First-principles data

[HSE06+BSE] Lu2Si2S7 (C2/m): refractive index at 589 nm with excitons = 2.647
[HSE06+BSE] Mg2GeO4 (I-42d), +3% biaxial strain in the (001) plane: refractive index at 589 nm with excitons = 1.791; vs expt.: unstrained Mg2GeO4 (spinel, Fd-3m): refractive index = 1.768 (at 589 nm)
[G0W0+BSE] rhombohedral AlBiO3 (#161), +2% biaxial strain in the (10-10) plane: refractive index at 589 nm with excitons = 2.470
[HSE06+BSE] hexagonal PbGeTeO6 (#188): refractive index at 589 nm with excitons = 2.175
[HSE06+BSE] rhombohedral cadmium zirconate (#148), on the lattice of NiZrO3: refractive index at 589 nm with excitons = 2.156
[HSE06+BSE] AsGaO3 (P4mm): refractive index at 589 nm with excitons = 2.692
[HSE06+BSE] orthorhombic Sn2SrBa3O8 (#38): refractive index at 589 nm with excitons = 2.107